First-principles data

formula  symmetry  system  theory  result
chalcopyrite InAuSe₂  -  -  LDA  lowest zone-center optical phonon frequency (negative if imaginary) -27.78 cm^-1
MgGa2Te4  I422  -  GGA-PBEsol  lowest zone-center optical phonon frequency (negative if imaginary) -93.26 cm^-1; reflectivity at 589 nm 46.11 %; 589 nm refractive index 4.453; extinction coefficient at 589 nm 1.822; 193 nm refractive index 1.211; extinction coefficient at 193 nm 2.291
cubic Co₄IrZr  F4̄3m  -  GGA-PBEsol  lowest zone-center optical phonon frequency (negative if imaginary) 122.2 cm^-1
SrCu3Ge4O12  Im-3  -  GGA-PBEsol  lowest zone-center optical phonon frequency (negative if imaginary) 130.2 cm^-1
triclinic C₄H₈N₁₀O₈  P1̄  -  rVV10  lowest zone-center optical phonon frequency (negative if imaginary) 49.54 cm^-1
trigonal W₆Ti₇O₃₀  P3  -  GGA-PBEsol  lowest zone-center optical phonon frequency (negative if imaginary) 43.37 cm^-1
Ca6SnSiO2  P4/mmm  -  SOGGA11  lowest zone-center optical phonon frequency (negative if imaginary) 24.93 cm^-1
monoclinic Ni₂Pd₃Co₄  C2/m  -  GGA-PBEsol  lowest zone-center optical phonon frequency (negative if imaginary) 136.0 cm^-1
tetragonal BiAu₂Sr₂  P4/mbm  -  GGA-PBEsol  lowest zone-center optical phonon frequency (negative if imaginary) 34.22 cm^-1
monoclinic ordered AgInS₁.₅Te₀.₅  C2  -  GGA-PBEsol  lowest zone-center optical phonon frequency (negative if imaginary) 27.85 cm^-1
tetragonal Cu₃PSe₄  I4̄2m  -  PET-OMAD-S (machine-learned potential)  lowest zone-center optical phonon frequency (negative if imaginary) 57.13 cm^-1
C14H20CuF12N2O2  P2/c  at 1.5 GPa  r2SCAN+D3(BJ)  lowest zone-center optical phonon frequency (negative if imaginary) 37.90 cm^-1